First-principles data

formula; system; theory; ⟨d_NN⟩ [Å]; vertical distance between the film's topmost and bottommost nuclei [Å]; minimum interatomic distance [Å]
lapieite (CuNiSbS3); (010) surface plane, 11.1 Å slab; HSE06; 2.255; 9.550; 2.117